Computed values

At the optB88-vdW//rev-vdW-DF2 level, Al(CH₃)Br adsorbed on the Mo(321) surface (remark: the same calculation in rev-vdW-DF2 missed its lab check; some starts fell apart, so it may be short-lived) shows a formation energy (against Al(s), HBr(g), CH4(g) and H2(g)) of -2.91 eV. At the ωB97M-V/SMD//B3LYP-D4 level, aqueous V-O scission with HF₂⁻ as the etching species (VO(OH)₂-OVO(OH)₂ cluster for V₂O₅) (3 further explicit waters, etchant at 1 mol/L, a path on which the metal first binds the new group) (remark: this method missed its lab check; includes the metal's uptake of water; the metal may hold too few waters; forms with a further bridge, which can be much lower, were left out) shows an electronic energy of the reactant complex relative to the separated reactants of -64.7 kJ/mol, an electronic energy of the first transition state relative to the separated reactants (V-F forms and H transfer) of -35.6 kJ/mol, an electronic energy of the first intermediate relative to the separated reactants (with the bond whole and a new group other than water on the metal) of -83.5 kJ/mol, an electronic energy of the second transition state relative to the separated reactants (V-F forms and H transfer) of -66.7 kJ/mol, an electronic energy of the second intermediate relative to the separated reactants (with the bond whole and a new group other than water on the metal) of -77.5 kJ/mol and an electronic energy of the third transition state relative to the separated reactants (V-O breaks) of -67.4 kJ/mol. At the HSE06 level, a nitrogen vacancy (V_N) in BN in F-43m (charge 0, spin 1/2, about D2d symmetry, nucleus: N with 4 B at 1.53 to 1.56 Å, 1.53 Å from the atom with the most spin, mean of 8 alike) shows a net p spin on the atom (in its PAW sphere) of 0.007 electrons. At the r2SCAN level, a Zn atom (neighbours O at 1.95, 1.98 and 2.04 Å; H at 1.69 Å; nearest metal Zn at 2.74 Å; 1.69 Å from the defect) at interstitial H (charge 0; as H on metal; nearest metals Zn at 1.7 Å, Zn at 1.7 Å, Ga at 2.9 Å, Zn at 3.0 Å and Zn at 3.1 Å) in amorphous gallium zinc oxide with an atomic Ga:Zn ratio of 1:5 (remark: a learned potential made the glass; the structure isn't a minimum in HSE06; the isotropic part lacks core polarization; this form is never the stable one in HSE06) shows an isotropic ⁶⁷Zn hyperfine coupling of 5.6 MHz, a principal ⁶⁷Zn hyperfine value (smallest in size) of 0.3 MHz, a principal ⁶⁷Zn hyperfine value (middle in size) of -2.5 MHz and a principal ⁶⁷Zn hyperfine value (largest in size) of 19.1 MHz. At the transition-state theory on optB88-vdW//r²SCAN+rVV10 level, the reaction O-H* + SiMe2(tBu)(NMe2) → O-SiMe2(tBu)* + HNMe2 (SiMe2(tBu)(NMe2) = (tert-butyl)(dimethylamino)dimethylsilane) on amorphous SiO₂ with 4.1 OH/nm² (1.45 nm² cell, gas at 10 Pa) (remark: not checked against measurements; one patch of a glass that a learned potential made; the slab has a lower form) shows a log10 of the rate constant of desorption of the gaseous product in s⁻¹ (250 °C) of 12.2. At the DD-PBE0 on HSE06 geometries level, a nickel-on-silicon substitution (Ni_Si) in 4H-SiC in P6₃mc (4H polytype, charge -1, spin 3/2, on the hexagonal site of Si, about C3v symmetry) shows a net spin on all the C atoms of 1.15 electrons, a net spin on all the Ni atoms of 1.62 electrons and a net spin on all the Si atoms of 0.23 electrons. According to RPBE on r²SCAN geometries, cobalt diffusing by the vacancy mechanism in NbB₂ in P6/mmm (on Nb's site, paired with a vacancy of Nb) (remark: not checked against measurements) has a solute-vacancy binding energy (positive if they attract) of -0.01 eV. According to r²SCAN+rVV10, a Pca2_1 ZrO₂ (011) slab in vacuum (6 cation layers) (polar axis c, with 3 H2O taken up on each face and 1 × (H⁺ taken off on the positive face and H⁺ added on the negative face) per 38 Å² cell) (remark: not checked against measurements) has a mean cation Bader charge in cation layer 1 (counted from the polarization's positive face) of 2.68 e, a mean cation Bader charge in cation layer 2 (counted from the polarization's positive face) of 2.69 e, a mean cation Bader charge in cation layer 3 (counted from the polarization's positive face) of 2.68 e, a mean cation Bader charge in cation layer 4 (counted from the polarization's positive face) of 2.68 e, a mean cation Bader charge in cation layer 5 (counted from the polarization's positive face) of 2.68 e and a mean cation Bader charge in cation layer 6 (counted from the polarization's positive face) of 2.67 e.